| compound | symmetry | case | method | lattice parameter a [Å] | lattice constant b [Å] | cell parameter along the c axis [Å] | mean distance between the dopant and its 6 nearest neighbours [Å] | ΔV_atom/V_atom [%] |
|---|---|---|---|---|---|---|---|---|
| CdTiO3 | Pmc21, no. 26 | Zr dopant on a Ti site (Zr_Ti), 1 out of 8 | DFT-r2SCAN | 7.701 | 5.340 | 5.473 | 2.081 | 2.115 |